DFT results

The (101) surface of Ti2Ge (space group I4/mcm) (11.7 Å film) was studied in DFT-PBEsol, where its E_vac − EF equals 3.73 eV.

The (11-20) face of Cu3Ni (space group #187) (3.7 Å thick film) was studied in PBEsol+SOC, where its E_vac − EF equals 4.64 eV.

Within DFT (LDA), the (001) face of Al12V (space group #204) (7.5 Å thick film) is found to have an E_vac − EF of 4.21 eV.

Within DFT-r2SCAN, an isolated sheet of Sn2MoHfSe8 is found to have an E_vac − EF of 5.73 eV.

Within DFT-HSE06, the (110) face of ZnCo4Hf5 (space group #123) (6.7 Å thick film) (remark: doubtful) is found to have an E_vac − EF of 4.13 eV.

The (110) surface of WFe2Al (space group P4/mmm) (16.1 Å film) was studied in DFT-r2SCAN, where its E_vac − EF equals 4.81 eV.

The (100) face of RhRuSrP2 (space group #119) (7.9 Å thick film) was studied in DFT (LDA), where its E_vac − EF equals 4.10 eV.

The (010) face of In2Ca2SrGe (space group #63) (5.8 Å thick film) was studied in rev-vdW-DF2, where its E_vac − EF equals 2.86 eV.

The (100) surface of Sc2SbSe (space group Pnma) (13.5 Å film) was studied in DFT-r2SCAN, where its E_vac − EF equals 4.19 eV.

Within DFT-HSE06, the (100) surface of In3AsSb2 (space group C2/m) (9.1 Å film) is found to have an E_vac − EF of 4.37 eV.

Within MS0, the (001) face of Cu3Ag2 (space group #139) (8.7 Å thick film) (remark: doubtful) is found to have an E_vac − EF of 4.36 eV.

The (11-20) surface of PtCu2 (space group P-3m1) (4.0 Å film) was studied in DFT-HSE06, where its E_vac − EF equals 4.74 eV.

Within DFT-r2SCAN, a (010) film of VCr (about 10 Å thick ({110} on the underlying cubic axes), with Mo for the outermost Cr) is found to have an E_vac − EF of 5.02 eV.

Within SOGGA, the (110) face of AlNiCoTa (space group #216) (6.3 Å thick film) is found to have an E_vac − EF of 4.47 eV.

The (100) face of ZnCu3Ni4 (space group #139) (7.9 Å thick film) was studied in DFT-PBEsol, where its E_vac − EF equals 5.02 eV.

Within DFT-PBEsol, the (100) face of GaCu2Y2 (space group #15) (9.1 Å thick film) is found to have an E_vac − EF of 2.90 eV.

A (110) surface slab of Ru2WSi (with a thickness of about 8 Å, orientation given in the ordered crystal's own axes) was studied in rev-vdW-DF2, where its E_vac − EF equals 4.93 eV.

The (001) surface of AgSn2Bi (space group Cmcm) (12.8 Å film) was studied in DFT-HSE06, where its E_vac − EF equals 4.17 eV.

Within DFT-r2SCAN, the (010) face of TiScN (space group #62) (9.4 Å thick film) is found to have an E_vac − EF of 3.02 eV.

Within DFT-HSE06, the (100) face of VTa8 (space group #139) (9.7 Å thick film) is found to have an E_vac − EF of 3.77 eV.

Within optB88-vdW, the (101) face of RuZr4 (space group #87) (12.1 Å thick film) is found to have an E_vac − EF of 3.47 eV.

Within r2SCAN+SOC, the (10-11) face of InAg4 (space group #166) (7.7 Å thick film) is found to have an E_vac − EF of 4.03 eV.

The (100) face of PdYBC (space group #129) (11.1 Å thick film) was studied in DFT-PBEsol, where its E_vac − EF equals 3.73 eV.

Within DFT-HSE06, a (110) film of Co2Pt (about 7 Å thick ({100} on the underlying cubic axes), with Rh for the outermost Co) (remark: doubtful: the cells may be in different spin or electronic states, so their differences needn't come from the stated change) is found to have an E_vac − EF of 5.06 eV.